Calculated properties

Magnesium at the boron position next to carbon at the nitrogen position in hexagonal BN (at the measured lattice, charge +1, spin 1/2, about Cs symmetry, nucleus: B with 3 N at 1.44 Å, 1.44 Å from the atom with the most spin, mean of 2 alike) was studied in DFT-HSE06 (remark: in a test radical the isotropic part was over 25% off the all-electron value), where its smallest-magnitude ¹¹B A-tensor principal component equals 0.99 MHz, its principal ¹¹B hyperfine coupling constant with the second-largest absolute value equals -11.3 MHz, its ¹¹B hyperfine tensor eigenvalue of largest magnitude equals -13.6 MHz and its core contribution to A<sub>iso</sub>(¹¹B) equals -0.10 MHz.